Computed values

| formula | case | theory | remark | result |
|---|---|---|---|---|
| clean Ru(0001) | band of the symmetric Ru-N stretch of N bonded to two C and two Ru (mixed with the motion of the slab's own bonds; one mode per cell) at the reacting site before the step NMe2* + H* → HNMe2 (earlier: HNMe2 dissociates at a bond to H), slab model with a cell area of 1.0 nm² | rev-vdW-DF2 | not checked against measurements | IR intensity per cell with the field normal to the surface 1.4 km/mol |
| amorphous SiO2 surface with an OH density of 4.1 nm⁻² | reaction O-H* + Ru(EtCp)2 → O-Ru(EtCp)* + EtCpH (Ru(EtCp)2 = bis(ethylcyclopentadienyl)ruthenium) at a full inhibitor layer of butanoic acid (bound by nPrCOOH + OH* → C4H7O2* + H2O; 3.4 per nm²), 1.45 nm² periodic slab model | ωB97M-V//r²SCAN+rVV10 | not checked against measurements; a higher saddle may lie on the way; one patch of a glass that a learned potential made; the slab has a lower form | ETS − E(separated reactants) 3.20 eV; activation barrier relative to the adsorbed state 4.19 eV |